First-principles data

Within r2SCAN+rVV10, Si₂Cl₆(ads) on a-SiO₂, OH site density 4.1 /nm² (coverage 0.69 × 10¹⁴ cm⁻², molecular state) (remark: one small patch, and a learned potential made the glass; the surface is metastable, as it has a lower form) is found to have an O-H(surf)···Cl hydrogen bond length (shortest, H···Cl) of 2.33 angstrom, a largest Δd(Si-Cl) on adsorption of 0.035 angstrom and a largest-magnitude change in Si-Si bond length on adsorption (signed) of 0.005 angstrom.